Calculated properties

compound & space group & case & expt. & method & remark & result \\
\hline
V$_{4}$CN$_{3}$ & P3m1 & pressurized to 3 GPa & - & r2SCAN & - & cell length a 3.020 Å; lattice parameter c 10.81 Å; ρ 5.016 g/cc; average nearest-neighbor distance ⟨d$_{NN}$⟩ 1.877 Å; shortest C–neighbor distance in the first coordination shell 1.898 Å; longest C–neighbour distance in the first coordination sphere 1.924 Å \\
MoCSi & I4mm & - & - & PBEsol & without LO-TO splitting & highest optical phonon frequency at Γ 467 cm-1 \\
tetragonal perovskite barium titanate & - & pressurized to 4 GPa & BaTiO3 (tetragonal, P4mm) at ambient pressure: smallest direct gap 3.05 eV (single crystal, 298 K, from k^2 extrapolation, optical absorption edge) & GW (G0W0@PBE) & - & computed smallest valence-to-conduction band gap at the same k-point 3.489 eV \\
Cd3BiSbAs2 & P-6m2 & - & - & LDA & - & electronic DOS in a window of about ±0.2 eV centered on the Fermi energy 0.237 states/eV per atom \\